| Formula | Space group | Case | Method | Result | experiment |
|---|---|---|---|---|---|
| SrAu₂Al₂ | I4/mmm, tetragonal | - | rev-vdW-DF2 | volume per atom 22 A^3/atom | - |
| ZnTe | P6422 | +2.25% uniaxial strain along [0001], other dimensions held | HSE06 | calculated energy band gap 1.3 eV | unstrained ZnTe (phase not stated): band gap = 2.26 eV (300 K, direct; zincblende and wurtzite not distinguished) |